First-principles data

Calculations on the reaction CO2* → CO* + O* on Ru(0001) precovered with 5.9 O per nm² (1.02 nm² cell) with rev-vdW-DF2 (remark: not checked against measurements) yield a reaction energy (each species adsorbed separately) of -0.77 eV.
Calculations on the surface reaction CH₃C(CH)N(ads) + O(ads) → CH₂C(CH)N(ads) + OH(ads) on Mo(111) with optB88-vdW//rev-vdW-DF2 (remark: not checked against measurements) yield a reaction energy (each species adsorbed separately) of 0.80 eV.